Computed values

- Ce<sub>3</sub>KS<sub>6</sub> in P2<sub>1</sub>/m, #11: r²SCAN+rVV10 plasma frequency ω<sub>p</sub> 0.21 eV, √⟨v_F²⟩ 0.17 ×10⁵ m/s, λ × ρ<sub>0</sub> 207 ×10⁻¹⁶ Ω m², lowest plasma frequency ω<sub>p</sub> 0.02 eV, maximum plasma energy ħω_p 0.36 eV, ρ<sub>0λ</sub> along the best axis 74.7 ×10⁻¹⁶ Ω m²
- Hf2AgN in Cmcm: DFT (r2SCAN) plasma frequency ω<sub>p</sub> 3.20 eV, √⟨v_F²⟩ 4.52 ×10⁵ m/s, λ × ρ<sub>0</sub> 23.3 ×10⁻¹⁶ Ω m², lowest plasma frequency ω<sub>p</sub> 2.37 eV, maximum plasma energy ħω_p 3.64 eV, ρ<sub>0λ</sub> along the best axis 18.9 ×10⁻¹⁶ Ω m²
- Pd<sub>3</sub>MnZr<sub>4</sub> in P4/mmm, #123: DFT (r2SCAN) plasma frequency ω<sub>p</sub> 3.95 eV, √⟨v_F²⟩ 3.71 ×10⁵ m/s, λ × ρ<sub>0</sub> 12.8 ×10⁻¹⁶ Ω m², lowest plasma frequency ω<sub>p</sub> 2.04 eV, maximum plasma energy ħω_p 4.62 eV, ρ<sub>0λ</sub> along the best axis 9.64 ×10⁻¹⁶ Ω m²
- ZnPd<sub>7</sub> in Fm-3m, #225: DFT (r2SCAN) plasma frequency ω<sub>p</sub> 5.97 eV, √⟨v_F²⟩ 3.92 ×10⁵ m/s, λ × ρ<sub>0</sub> 6.58 ×10⁻¹⁶ Ω m², spin polarization P of the electric current -8 %
- Bi<sub>3</sub>In<sub>3</sub>Sr in P2<sub>1</sub>/m, #11: r²SCAN+rVV10 plasma frequency ω<sub>p</sub> 3.61 eV, √⟨v_F²⟩ 6.13 ×10⁵ m/s, λ × ρ<sub>0</sub> 24.9 ×10⁻¹⁶ Ω m², lowest plasma frequency ω<sub>p</sub> 2.14 eV, maximum plasma energy ħω_p 4.36 eV, ρ<sub>0λ</sub> along the best axis 17.5 ×10⁻¹⁶ Ω m²
- Ga<sub>6</sub>MnSm<sub>2</sub> in Fm-3m, #225: DFT (r2SCAN) plasma frequency ω<sub>p</sub> 4.37 eV, √⟨v_F²⟩ 7.35 ×10⁵ m/s, λ × ρ<sub>0</sub> 20.0 ×10⁻¹⁶ Ω m², spin polarization P of the electric current -19 %
- ScZrTe4 in P2/m: r²SCAN+rVV10 plasma frequency ω<sub>p</sub> 3.28 eV, √⟨v_F²⟩ 5.99 ×10⁵ m/s, λ × ρ<sub>0</sub> 28.9 ×10⁻¹⁶ Ω m², lowest plasma frequency ω<sub>p</sub> 2.62 eV, maximum plasma energy ħω_p 3.59 eV, ρ<sub>0λ</sub> along the best axis 24.3 ×10⁻¹⁶ Ω m²
- Ta<sub>2</sub>Sb<sub>5</sub>S<sub>12</sub> in C2/m, #12: r²SCAN+rVV10 plasma frequency ω<sub>p</sub> 1.80 eV, √⟨v_F²⟩ 3.99 ×10⁵ m/s, λ × ρ<sub>0</sub> 65.2 ×10⁻¹⁶ Ω m², lowest plasma frequency ω<sub>p</sub> 0.69 eV, maximum plasma energy ħω_p 2.73 eV, ρ<sub>0λ</sub> along the best axis 30.6 ×10⁻¹⁶ Ω m²
- PaRu3 in Pm-3m: DFT (r2SCAN) plasma frequency ω<sub>p</sub> 6.67 eV, √⟨v_F²⟩ 5.24 ×10⁵ m/s, λ × ρ<sub>0</sub> 6.15 ×10⁻¹⁶ Ω m²
- Sr3ScTi2O9 in P-3m1: DFT (r2SCAN) plasma frequency ω<sub>p</sub> 1.69 eV, √⟨v_F²⟩ 2.26 ×10⁵ m/s, λ × ρ<sub>0</sub> 41.7 ×10⁻¹⁶ Ω m², lowest plasma frequency ω<sub>p</sub> 1.58 eV, maximum plasma energy ħω_p 1.73 eV, ρ<sub>0λ</sub> along the best axis 39.8 ×10⁻¹⁶ Ω m²
- Sn<sub>2</sub>ZnAgSr in I-4m2, #119: DFT (r2SCAN) plasma frequency ω<sub>p</sub> 4.54 eV, √⟨v_F²⟩ 9.48 ×10⁵ m/s, λ × ρ<sub>0</sub> 23.1 ×10⁻¹⁶ Ω m², lowest plasma frequency ω<sub>p</sub> 3.81 eV, maximum plasma energy ħω_p 4.86 eV, ρ<sub>0λ</sub> along the best axis 20.5 ×10⁻¹⁶ Ω m²
- Cr<sub>2</sub>W in Fd-3m, #227: DFT (r2SCAN) plasma frequency ω<sub>p</sub> 3.51 eV, √⟨v_F²⟩ 2.21 ×10⁵ m/s, λ × ρ<sub>0</sub> 10.0 ×10⁻¹⁶ Ω m²
- Pd<sub>4</sub>Rh<sub>2</sub>La<sub>2</sub>B in P4/mmm, #123: DFT (r2SCAN) plasma frequency ω<sub>p</sub> 3.30 eV, √⟨v_F²⟩ 5.93 ×10⁵ m/s, λ × ρ<sub>0</sub> 28.9 ×10⁻¹⁶ Ω m², lowest plasma frequency ω<sub>p</sub> 2.45 eV, maximum plasma energy ħω_p 3.65 eV, ρ<sub>0λ</sub> along the best axis 23.5 ×10⁻¹⁶ Ω m²
- In<sub>4</sub>AuPdSr<sub>2</sub> in Amm2, #38: DFT (r2SCAN) plasma frequency ω<sub>p</sub> 4.27 eV, √⟨v_F²⟩ 6.79 ×10⁵ m/s, λ × ρ<sub>0</sub> 19.8 ×10⁻¹⁶ Ω m², lowest plasma frequency ω<sub>p</sub> 3.88 eV, maximum plasma energy ħω_p 4.46 eV, ρ<sub>0λ</sub> along the best axis 17.8 ×10⁻¹⁶ Ω m²
- In5Sn2Bi in Pbam: DFT (r2SCAN) plasma frequency ω<sub>p</sub> 5.10 eV, √⟨v_F²⟩ 8.41 ×10⁵ m/s, λ × ρ<sub>0</sub> 17.2 ×10⁻¹⁶ Ω m², lowest plasma frequency ω<sub>p</sub> 3.92 eV, maximum plasma energy ħω_p 5.81 eV, ρ<sub>0λ</sub> along the best axis 14.6 ×10⁻¹⁶ Ω m²
- Sr2MnPaS6 in P21/c: DFT (r2SCAN) plasma frequency ω<sub>p</sub> 0.26 eV, √⟨v_F²⟩ 1.17 ×10⁵ m/s, λ × ρ<sub>0</sub> 955 ×10⁻¹⁶ Ω m², lowest plasma frequency ω<sub>p</sub> 0.23 eV, maximum plasma energy ħω_p 0.29 eV, ρ<sub>0λ</sub> along the best axis 796 ×10⁻¹⁶ Ω m²